Computed values

| Formula | Space group | Case | Method | Remark | Result |
|---|---|---|---|---|---|
| Y-doped polar orthorhombic HfO2 (Pca2₁) with Y on 12.5% of cation sites, compensating vacancies on 3.12% of O sites, and the dopants filling adjacent cation planes normal to b in turn | - | stress-free, Hf28Y4O62 cell | r²SCAN+rVV10 | - | mean Bader charge of Y 2.24 e; mean Bader charge of Hf 2.72 e; mean Bader charge of O -1.37 e |
| gaseous Zr(OMe)4(OMe2) | - | name: (dimethyl ether)tetramethoxozirconium | binary-encounter-Bethe (BEB) theory on Hartree-Fock orbitals with an ωB97M-V threshold | not checked against measurements | total electron-impact ionization cross section at 70 eV 28.3 Å²; total electron-impact ionization cross section at 100 eV 28.4 Å²; total electron-impact ionization cross section at 200 eV 23.5 Å²; total electron-impact ionization cross section at 500 eV 14.3 Å²; total electron-impact ionization cross section at 1000 eV 8.75 Å² |
| monoclinic HfO2 | P21/c | Ca on Hf's site next to interstitial H, charge 0, spin 1/2, about C1 symmetry, nucleus: O with 1 H at 1.78 Å, 2 Hf at 2.02 to 2.07 Å and 1 Ca at 2.24 Å, 2.76 Å from the atom with the most spin | PBEsol on HSE06 geometries | this charge is never the stable one | isotropic ¹⁷O hyperfine coupling a -2.71 MHz; axial ¹⁷O hyperfine coupling b (A∥ = a + 2b) -4.11 MHz; quadrupole coupling eQVzz/h of ¹⁷O 1.67 MHz; net spin on the atom (in its Voronoi cell) 0.025 electrons |
| amorphous 5:1:6 indium-gallium-zinc oxide | - | O atom (bonded to 2 In, 1 Ga and 1 Zn; 3.47 Å from the defect) at an O vacancy (charge 0; the missing O was bonded to 2 In and 1 Ga; nearest metals In at 1.6 Å, Ga at 1.7 Å, In at 2.4 Å, Zn at 3.3 Å and In at 3.6 Å) | r²SCAN | not checked against measurements; a learned potential made the glass; it may ionize in a larger cell; with the core hole its sign may differ | initial-state O 1s binding-energy shift (relative to its element's mean in the defect-free film) -0.17 eV; initial-state O 1s binding-energy shift (relative to the same atom without the defect) -0.27 eV |
| amorphous In-Ga-Zn oxide (In:Ga:Zn = 2:1:3) | - | O atom (bonded to 1 In, 1 Ga and 2 Zn; 3.58 Å from the defect) at an O vacancy holding one H (charge -1; as H on metal; the missing O was bonded to 2 In and 2 Zn; nearest metals Zn at 1.5 Å, In at 1.7 Å, Zn at 2.1 Å, In at 2.5 Å and In at 3.5 Å) | LAK on r²SCAN geometries | such values missed their lab check; a learned potential made the glass; it may ionize in a larger cell; metals trap two of the electrons, and in HSE06 such forms are almost never as stable as charge +1 | quadrupole coupling C_Q of ¹⁷O 2.52 MHz |
| CF2 adsorbed on fluorinated rutile GeO2(110), with 5.6 terminal F and 5.6 bridging F per nm² | - | coverage 0.93 per nm², intact | RPBE-D3//r²SCAN+rVV10 | not checked against measurements; depends on the slab's thickness; at best metastable, as a reacted form is lower in r2SCAN+rVV10 | adsorption energy (negative if bound) -0.15 eV |
| AlN (aluminium nitride) | - | (O_N + Ti_Al) complex, in its lowest form at each charge | r²SCAN | not checked against measurements | relaxation volume (charge 0) 5.2 Å³; slope of the formation energy with tensile biaxial strain in the (001) plane (charge 0) -184 meV/%; slope of the formation energy with tensile strain under uniaxial stress along [100] (charge 0, minimum over orientations) -76 meV/%; slope of the formation energy with tensile strain under uniaxial stress along [100] (charge 0, maximum over orientations) -45 meV/% |
| bare W(110) | - | one impact of a neutral 5 eV Cl atom, incident along the normal, on a line that passes 0.87 Å from W at the top and 0.84 Å from W 2.1 Å below the top, slab at 0 K, depths below the host's highest atom, negative above it | r²SCAN molecular dynamics | the total energy wasn't well conserved; one trajectory, not a mean | kinetic energy of the projectile (at 57.5 fs) 6.04 eV; kinetic energy of the projectile (at 68.4 fs) 6.12 eV; kinetic energy of the projectile (at 193.3 fs) 4.94 eV; kinetic energy of the projectile (at 318.4 fs) 3.16 eV; kinetic energy of the projectile (at 466.5 fs) 1.51 eV; kinetic energy of the projectile (at 699.8 fs) 0.27 eV |
| a-In-Zn-O (cation ratio In:Zn = 1:5) | - | O atom (bonded to 2 In and 2 Zn; 2.93 Å from the defect) at an O vacancy (charge 0; the missing O was bonded to 1 In and 3 Zn; nearest metals Zn at 1.3 Å, Zn at 1.5 Å, Zn at 2.1 Å, In at 2.6 Å and In at 3.4 Å) | LAK on r²SCAN geometries | such values missed their lab check; a learned potential made the glass; includes a lasting rearrangement of the glass | quadrupole coupling C_Q of ¹⁷O 1.42 MHz |
| a-Ga-Zn-O (cation ratio Ga:Zn = 5:1) | - | Ga atom (bonded to 6 O; 3.63 Å from the defect) at an O vacancy with two H 2.7 and 4.2 Å away (charge +2; as one H on metal and a hydroxyl; the missing O was bonded to 3 Ga; the metals nearest to the vacant site are Ga at 2.0 Å, Ga at 2.1 Å, Ga at 2.4 Å, Ga at 2.8 Å and Ga at 3.4 Å) | r²SCAN | such values missed their lab check; a learned potential made the glass | quadrupole coupling C_Q of ⁷¹Ga 18.5 MHz; field-gradient asymmetry η 0.06 |
| NbAl3 | I4/mmm | He migration by the interstitial mechanism | r²SCAN+rVV10 on rescaled r²SCAN geometries | not checked against measurements; one hop wasn't confirmed by a DFT saddle, so a barrier may be higher | migration barrier for diffusion within the (001) plane (without zero-point energy) 0.89 eV; migration barrier for diffusion within the (001) plane (with zero-point energy from r2SCAN) 0.84 eV |
| O vacancy in the vicinity of the a-SiO2/a-Hf0.5Zr0.5O2 interface | - | 1.2 Å into the amorphous Hf0.5Zr0.5O2 from interface 1, total charge 0, reaction: the O vacancy + H2 → 2 H on its cations | r²SCAN + harmonic transition-state theory | one path at one site in one model; the H2 is bound to the site; the start differs between HSE06 and r2SCAN; only H's modes are counted; no tunnelling; not checked against measurements | kinetic isotope effect on the forward rate, hydrogen over deuterium (at 125 °C) 2.1; kinetic isotope effect on the forward rate, hydrogen over deuterium (at 400 °C) 1.9 |